{"compound": "alpha-As₂Se₃", "system": "Al in an interstitial position", "method": "r2SCAN+rVV10 with HSE06 band edges", "remark": "a lower state may be missing; a further charge may be stable", "lowest stable charge [e]": -1}
{"compound": "clean (110) surface of molybdenum", "system": "band of the umbrella of CH3 bonded to C (mixed with the antisymmetric deformation of CH3 bonded to C; the higher in wavenumber of 2 such; one mode per cell) at the reacting site before the step Et* + H* → C2H6 (earlier: C2H6 dissociates at a bond to H), 1.1 nm² surface cell", "method": "rev-vdW-DF2", "remark": "not checked against measurements", "infrared intensity (per cell, field normal to the surface) [km/mol]": 3.1}
{"compound": "clean (0001) surface of ruthenium", "system": "band of the symmetric Ru-Al stretch of Al bonded to three Ru (one mode per cell) at the reacting site after the step AlMe2* → AlMe* + Me* (earlier: AlMe3 monomer dissociates at its bond to Me), 1.0 nm² surface cell", "method": "r2SCAN+rVV10", "remark": "such values missed their lab check in r2SCAN+rVV10; one Me had left the Al atom beforehand, which the equation doesn't show; the product may have lower forms", "harmonic wavenumber [cm-1]": 338, "harmonic wavenumber with D in place of H [cm-1]": 339}
{"compound": "amorphous Ga-Zn-O with Ga:Zn = 1:5", "system": "Ga atom (bonded to 4 O; 3.38 Å from the defect) at an O vacancy holding two H (charge 0; as two H on metals; the missing O was bonded to 2 Ga and 1 Zn; nearest metals Ga at 1.8 Å, Zn at 2.0 Å, Ga at 2.8 Å, Zn at 3.2 Å and Zn at 3.3 Å)", "method": "r²SCAN", "remark": "not checked against measurements; a learned potential made the glass; includes a lasting rearrangement of the glass; with the core hole its sign may differ", "initial-state Ga 1s binding-energy shift (relative to its element's mean in the defect-free film) [eV]": 0.35, "initial-state Ga 1s binding-energy shift (relative to the same atom without the defect) [eV]": 0.21}
{"compound": "rhombohedral Ga1 In1 O4 Zn1", "space_group": "R3m, #160", "system": "Co incorporated on the In sublattice, ordered cell, neutral defect density 1e20 cm⁻³", "method": "HSE06 (partly with r2SCAN force constants) + T-matrix and Boltzmann transport", "remark": "the same calculation in r2SCAN missed its lab check; the real, disordered material conducts heat much less well", "mean phonon-defect scattering rate from the force-constant change alone (0.5 THz) [ns⁻¹]": 0.0052, "mean phonon-defect scattering rate from the force-constant change alone (1 THz) [ns⁻¹]": 0.081, "mean phonon-defect scattering rate from the force-constant change alone (1.5 THz) [ns⁻¹]": 0.42}
{"compound": "BCl(OH)₂···H₂O precursor complex on the gas-phase protolysis pathway to B(OH)₃ + HCl", "system": "S = 0", "method": "ωB97X-D3(BJ)", "B-Cl distance (bond that the reaction breaks) [Å]": 1.79, "B-Cl Mayer bond order (bond that the reaction breaks)": 1.13, "H-O distance (bond that the reaction breaks) [Å]": 0.97, "H-O Mayer bond order (bond that the reaction breaks)": 0.97, "B-O distance (bond that the reaction forms) [Å]": 3.41, "B-O Mayer bond order (bond that the reaction forms)": 0.00}
{"compound": "amorphous 2:3:1 indium-gallium-zinc oxide", "system": "O atom (of a hydroxyl; neighbours In at 2.20 Å (which has 6 O), In at 2.22 Å (6 O); H at 0.974 Å; 0.97 Å from the defect) at interstitial H (charge +1; as a hydroxyl; nearest metals Ga at 2.6 Å, In at 2.7 Å, In at 2.7 Å, Zn at 3.2 Å and Ga at 3.2 Å), smeared by 1 eV, energy axis anchored to the peak position measured for ZnO", "method": "r2SCAN with a full core hole", "remark": "not checked against measurements; a learned potential made the glass; includes a lasting rearrangement of the glass", "peak cross-section of the O K-edge absorption (1st of 2 peaks) [Mb]": 1.33, "peak cross-section of the O K-edge absorption (2nd of 2 peaks) [Mb]": 1.12}
{"compound": "[V(SO₄)(H₂O)₅]⁺(aq)", "system": "octahedral, triplet, ligand bound by 1 sulfuryl O; ligand, in any protonation state: sulfate", "method": "B3LYP-D4/C-PCM with no outer waters", "highest harmonic wavenumber [cm-1]": 3808}